Computed values

Crystal; Space group; Theory; Remark; ΔE_f [eV per atom]; expt.
AgMg2GaSe4; I-42m; PET-OMat-S (machine-learned potential); -; -0.85; -
Mg2ScPd; F-43m; MACE-MPA-0 (machine-learned potential); -; -0.41; -
Re3Si; Pm-3n; WC; doubtful: it includes the strain energy of another functional's geometry; 0.24; Re3Si (phase not stated): formation enthalpy = -52.72 kJ/mol
SrZnB2O5; C2; LDA; doubtful: it includes the strain energy of another functional's geometry; -2.69; -
Cu3Ti; Fm-3m; LDA; -; -0.09; -
MgNi2Si2; I4/mmm; PBEsol; -; -0.45; -
Sr2Au; Cmce; PET-MAD-S 1.6 (machine-learned potential); -; -0.52; -
In5GaN6; P3m1; PET-MAD-S 1.6 (machine-learned potential); -; -0.18; -
B2NP; R3m; HSE06; -; -0.31; -
Cs2TeO4 (cesium tellurate); I4/mmm; LDA; doubtful: it includes the strain energy of another functional's geometry; -1.68; -
Pb4CdS3Se2; I4mm; rev-vdW-DF2; -; -0.60; -
Ca2AuAg; Fm-3m; r2SCAN; -; -0.55; -